Calculated properties

Vashishta (force field) run on alpha-cristobalite SiO2, at 6 gigapascals (remark: doubtful: it relaxed to a cell whose proportions differ from the given one's by over 8%) finished: lowest optical phonon at the zone centre (negative if imaginary) = 91.73 cm⁻¹
PET-OMAD-S (machine-learned potential) run on Ta6PbSn in Pm-3 finished: lowest optical phonon at the zone centre (negative if imaginary) = 66.04 cm⁻¹
MACE-MPA-0 (machine-learned potential) run on TiTaC2 in P4/mmm, [100] axis strained uniaxially by +2% finished: lowest optical phonon at the zone centre (negative if imaginary) = 185.0 cm⁻¹
WC run on Mg2AgCd in Fm-3m, at 2 GPa finished: lowest optical phonon at the zone centre (negative if imaginary) = 92.45 cm⁻¹
MACE-MPA-0 (machine-learned potential) run on ReNiAs in F-43m finished: lowest optical phonon at the zone centre (negative if imaginary) = 75.66 cm⁻¹
Tersoff (force field) run on GeSi3 in R3m, +2.4% biaxial strain in the (0001) plane finished: lowest optical phonon at the zone centre (negative if imaginary) = 138.3 cm⁻¹
DFT (PBEsol) run on RuIrGeSi in P4mm finished: lowest optical phonon at the zone centre (negative if imaginary) = 51.59 cm⁻¹
DFT (PBEsol) run on AlTaO4 in Pbcn finished: lowest optical phonon at the zone centre (negative if imaginary) = 88.22 cm⁻¹, mean electronic relative permittivity = 4.949, long-wavelength refractive index (mean over directions) = 2.225
DFT-LDA run on ordered InP0.5Sb0.5 in P-4m2, +3.6% shear, axes [100] and [001] finished: lowest optical phonon at the zone centre (negative if imaginary) = 47.96 cm⁻¹
PET-OMat-S (machine-learned potential) run on CrTiCN in R3m finished: lowest optical phonon at the zone centre (negative if imaginary) = 137.9 cm⁻¹
DFT (PBE) run on Y2Pt2PSb in R3m finished: lowest optical phonon at the zone centre (negative if imaginary) = 29.59 cm⁻¹
rVV10 run on PdSeS in Pca21 finished: lowest optical phonon at the zone centre (negative if imaginary) = 27.13 cm⁻¹
MACE-MPA-0 (machine-learned potential) run on ordered In0.5Sc0.5N in P3m1 finished: lowest optical phonon at the zone centre (negative if imaginary) = 63.94 cm⁻¹
DFT (PBE) run on TaAs2 in I4/mmm finished: lowest optical phonon at the zone centre (negative if imaginary) = 155.5 cm⁻¹
PW91 run on YLi3 in Fm-3m finished: lowest optical phonon at the zone centre (negative if imaginary) = 215.7 cm⁻¹
MACE-MPA-0 (machine-learned potential) run on PtIr2NiSi4 in Pm finished: lowest optical phonon at the zone centre (negative if imaginary) = 68.63 cm⁻¹